{"formula": "CaNi10Zn19", "sg": "P4/m", "xc": "r²SCAN", "cell volume per atom [Å³/atom]": 13.1}